hexagonal TaSi2 [P6_222], ruthenium in an interstitial position (Ru(i)) by r²SCAN (remark: not checked against measurements) => Ru defect formation energy (reference: elemental bulk Ru) 2.75 eV
Ru interstitial in a-AlN, charge +3, Fermi level at mid-gap, mean over cells' lowest sites by r2SCAN+rVV10 on r2SCAN geometries (remark: not checked against measurements; a learned potential made the glass; charge or spin leaves the guest in some cells) => formation energy in the Ru-rich limit (bulk Ru reference) 5.38 eV, formation energy with μ_Ru set to the energy of an isolated Ru atom -1.29 eV